hexagonal U₃TiGe₅ [P6₃/mcm, no. 193] / r²SCAN / formation energy: -0.54 eV per atom